## delafossite LaCuO2 (R-3m)
PBE+D3 results
highest zone-center phonon frequency with LO-TO splitting: 682 cm-1

## Nb2AlC MAX phase
DFT-r2SCAN results
remark: the same as without the splitting, since it is a metal in r²SCAN
highest zone-center phonon frequency with LO-TO splitting: 634 cm-1

## orthorhombic ZrSnS3 (Pnma)
revPBE results
remark: it relaxed far from the starting structure
highest zone-center phonon frequency with LO-TO splitting: 317 cm-1

## trigonal PtSe2 (P-3m1)
DFT-PBE results
remark: it relaxed far from the starting structure
highest zone-center phonon frequency with LO-TO splitting: 222 cm-1

## fluorite CaF2
r2SCANh results
highest zone-center phonon frequency with LO-TO splitting: 480 cm-1
longitudinal-optical (LO) phonon frequency at the Brillouin zone center: 480 cm-1
expt.: zone-centre LO phonon 468 cm⁻¹

## β-Bi2Mo2O9
r2SCAN+D3 results
remark: D3 may have made this false
highest zone-center phonon frequency with LO-TO splitting: 926 cm-1

## monoclinic LiV3O8 (P21/m)
PBE0 results
highest zone-center phonon frequency with LO-TO splitting: 1119 cm-1

## LiTi2O4 spinel
SCAN results
remark: the same as without the splitting, since it is a metal in SCAN
highest zone-center phonon frequency with LO-TO splitting: 650 cm-1

## inverse spinel MgFe2O4 (Imma)
HSEsol results
highest zone-center phonon frequency with LO-TO splitting: 751 cm-1

## rock-salt PbSe
revPBE+D3 results
highest zone-center phonon frequency with LO-TO splitting: 142 cm-1
longitudinal-optical (LO) phonon frequency at the Brillouin zone center: 142 cm-1
expt.: zone-centre LO phonon 133 cm⁻¹ (NaCl type, 300 K)

## strontium hexaferrite (SrFe12O19)
DFT-r2SCAN results
remark: with HSE06's ε∞
highest zone-center phonon frequency with LO-TO splitting: 733 cm-1

## trigonal Li2ZrF6
DFT-PBEsol results
highest zone-center phonon frequency with LO-TO splitting: 620 cm-1

## rutile ZnF2 (P42/mnm)
r2SCAN, harmonic results
highest zone-center phonon frequency with LO-TO splitting: 521 cm-1

## rhombohedral CoTiO3 (R-3)
r2SCAN+U results
remark: with HSE06's ε∞
highest zone-center phonon frequency with LO-TO splitting: 774 cm-1

## ilmenite NiTiO3
revPBE+D3 results
remark: D3 may have made this false
highest zone-center phonon frequency with LO-TO splitting: 698 cm-1

## ZnTe
HSE06+D3 results
highest zone-center phonon frequency with LO-TO splitting: 217 cm-1
longitudinal-optical (LO) phonon frequency at the Brillouin zone center: 217 cm-1
expt.: zone-centre LO phonon 209 cm⁻¹ (bulk, unstrained, Raman)

## orthorhombic NdGaO3
RPBE results
highest zone-center phonon frequency with LO-TO splitting: 607 cm-1

## spinel ZnCr2S4 (Fd-3m)
B3LYP results
highest zone-center phonon frequency with LO-TO splitting: 386 cm-1

## chalcopyrite-type ZnGeP2
HSEsol results
highest zone-center phonon frequency with LO-TO splitting: 419 cm-1

## spinel Co3O4
r2SCAN+U, harmonic results
remark: with Born charges and ε∞ in PBEsol+U
highest zone-center phonon frequency with LO-TO splitting: 711 cm-1

## hcp Mg
rVV10 results
remark: the same as without the splitting, since it has no polar mode
highest zone-center phonon frequency with LO-TO splitting: 255 cm-1

## Ca12Al14O33 (I-4)
B3LYP results
highest zone-center phonon frequency with LO-TO splitting: 921 cm-1

## sulvanite Cu3VS4 (P-43m)
BLYP results
highest zone-center phonon frequency with LO-TO splitting: 425 cm-1

## delafossite CuCrO2
BLYP results
highest zone-center phonon frequency with LO-TO splitting: 674 cm-1